Computed values

rhombohedral CrSb3Se8 [R-3m, rhombohedral] by mBEEF => density of states within about 0.4 eV of the Fermi level 0.296 states/eV per atom, spin polarisation near the Fermi level -4.08 %, largest spin moment on one atom 2.957 μB
Hf2ZrC2 [R-3m], N substituting for C, 1 in 14 by vdW-DF-cx => density of states within about 0.4 eV of the Fermi level 0.493 states/eV per atom
A15 Nb3Ge [Pm-3n], Li substituting for Ge, 25% Li by DFT (LDA) (remark: doubtful: the average over energy may be far from the value at the Fermi level itself, and can even change the other way) => density of states within about 0.4 eV of the Fermi level 1.143 states/eV per atom
rhombohedral Ti4Hf3C7 [R-3m, rhombohedral], Ta-on-Hf substitution (Ta_Hf) (site 2 of 2), 16.7% Ta by DFT-PBEsol => density of states within about 0.4 eV of the Fermi level 0.186 states/eV per atom
orthorhombic Ga3PdSc4 [Pmm2, orthorhombic], neutral Ga vacancy defect (Vac_Ga) (site 3 of 3), 32-atom cell by DFT-HSE06 => density of states within about 0.4 eV of the Fermi level 0.552 states/eV per atom
monoclinic VTi10Sb5 [C2, monoclinic], neutral Sb vacancy defect (Va_Sb) (next to 8 Ti and 2 V), 32-atom cell by DFT (LDA) (remark: doubtful: the average over energy may be far from the value at the Fermi level itself, and can even change the other way) => density of states within about 0.4 eV of the Fermi level 1.116 states/eV per atom
monoclinic Sb8Te3 [C2/m, monoclinic] by TM => density of states within about 0.4 eV of the Fermi level 0.195 states/eV per atom
trigonal V5Ba5O14 [P-3m1, trigonal] by TM => density of states within about 0.4 eV of the Fermi level 0.306 states/eV per atom, spin polarisation near the Fermi level 75.16 %, largest spin moment on one atom 1.937 μB
hexagonal GaMo2TiC2 [P6_3/mmc, hexagonal], neutral Ga-on-C antisite (Ga_C), 48-atom cell by DFT-r2SCAN => density of states within about 0.4 eV of the Fermi level 0.399 states/eV per atom
trigonal MoWTa2S8 [P3m1, trigonal], vanadium-on-Ta substitution (site 1 of 2), 1 in 6 by rVV10 (remark: doubtful: the run may have ended in a false, metastable or unconverged electronic or spin state) => density of states within about 0.4 eV of the Fermi level 0.297 states/eV per atom, spin polarisation near the Fermi level -4.93 %, net spin moment of the cell 1.546 μB
CoCu2Al2 [R3m] by N12 => density of states within about 0.4 eV of the Fermi level 0.654 states/eV per atom, spin polarisation near the Fermi level -28.99 %, largest spin moment on one atom 0.867 μB
tetragonal AlNi5Se2 [I4/mmm, tetragonal] by mBEEF => density of states within about 0.4 eV of the Fermi level 0.499 states/eV per atom